[r2SCAN on HSE06 geometries] wurtzite ZnO (#186), C replacing O, charge 0, spin 1, about C1 symmetry, nucleus: Zn with 3 O at 1.96 to 1.98 Å and 1 C at 2.05 Å, 2.05 Å from the atom with the most spin (remark: the isotropic part lacks core polarization): isotropic ⁶⁷Zn hyperfine coupling a = 18.8 MHz, axial ⁶⁷Zn hyperfine coupling b (A∥ = a + 2b) = 5.33 MHz
[r2SCAN on HSE06 geometries] InGaZnO4 (P2/m), Si on Ga's site next to interstitial F, Ga and Zn ordered in rows, charge +1, spin 1/2, about C1 symmetry, nucleus: Zn with 5 O at 1.95 to 2.17 Å, 2.0 Å from the atom with the most spin (remark: a lower, rearranged state exists; the isotropic part lacks core polarization): isotropic ⁶⁷Zn hyperfine coupling a = -21.6 MHz, axial ⁶⁷Zn hyperfine coupling b (A∥ = a + 2b) = 1.13 MHz